α-Al₂O₃ (R-3c, no. 167), Nᵢ defect, charge +1, spin 1, about C1 symmetry, nucleus: Al with 5 O at 1.78 to 2.00 Å and 1 N at 1.90 Å, 1.9 Å from the atom with the most spin / DD-PBE0 on HSE06 geometries (remark: a lower, rearranged state exists; the ground state is unsure; the isotropic part lacks core polarization) / isotropic ²⁷Al hyperfine coupling a 23.4 MHz / axial ²⁷Al hyperfine coupling b (A∥ = a + 2b) 5.07 MHz